Compound; Space group; Functional; Total (electronic + ionic) dielectric constant
MgCdSeTe; Cc; r2SCAN+D4; 8.5